Simulation summary

| Compound | Case | Theory | Remark | Result |
|---|---|---|---|---|
| gaseous SiH2(PH3) | name: dihydrido(phosphine)silicon | ωB97M-V//ωB97X-D3(BJ) | not checked against measurements | adiabatic electron affinity (optimised anion fragmented but still loosely held together) 0.20 eV; VDE of the anion (dissociated into weakly bound fragments) 1.06 eV |
| gaseous SbMe2(NHtBu) | name: (tert-butylamido)dimethylantimony | ωB97M-V//ωB97X-D3(BJ) | not checked against measurements; the ion is at best metastable | AEA -0.69 eV; VDE (anion) 0.87 eV |
| gaseous IrCp(CO)(NCMe) | name: (acetonitrile)(carbonyl)(cyclopentadienyl)iridium | r2SCAN-D4//ωB97X-D3(BJ) | not checked against measurements; the ion may have a lower form | AEA 0.68 eV |
| gaseous MnCp(NCMe) | name: (acetonitrile)(cyclopentadienyl)manganese | ωB97M-V//ωB97X-D3(BJ) | not checked against measurements; a ground state's spin is unsure; spin-contaminated | AEA 0.09 eV |